Task: estimate the WC result for FeVSi2 (P2_1) (remark: doubtful: it includes the strain energy of another functional's geometry).
Answer: energy of formation -0.48 eV/atom

Task: estimate the DFT-r2SCAN result for PbSi2Ge3 (C222) (remark: doubtful: it includes the strain energy of another functional's geometry).
Answer: energy of formation 0.17 eV/atom

Task: estimate the PET-OMat-S (machine-learned potential) result for HfVSSe3 (P3m1) (remark: doubtful: it includes the strain energy of another functional's geometry).
Answer: energy of formation -1.01 eV/atom

Task: estimate the DFT-r2SCAN result for Pt2SnSi (Pmn21).
Answer: energy of formation -0.59 eV/atom

Task: estimate the PBE+U result for GdOs2AlC (Cmcm).
Answer: energy of formation -0.30 eV/atom

Q: What does DFT-PBE give for MgZnNI (R3m)?
A: The energy of formation is -0.26 eV/atom.

Q: What does PBE+D3(BJ) give for InAlBi2 (P3m1)?
A: The energy of formation is 0.13 eV/atom.

Q: What does PET-OMat-S (machine-learned potential) give for Pb5C4Ge (R3m) (remark: doubtful: it includes the strain energy of another functional's geometry)?
A: The energy of formation is 1.26 eV/atom.

Q: What does rev-vdW-DF2 give for HfMoSe2Te2 (P-6m2)?
A: The energy of formation is -0.71 eV/atom.

Task: estimate the DFT-PBE result for Mn2FeCo (P4/mmm) (remark: doubtful: it includes the strain energy of another functional's geometry).
Answer: energy of formation 0.05 eV/atom

Task: estimate the MACE-MPA-0 (machine-learned potential) result for trirutile MgBi2O6.
Answer: energy of formation -1.42 eV/atom

Task: estimate the DFT-PBE result for NbIrCoNi (Pmmm).
Answer: energy of formation -0.36 eV/atom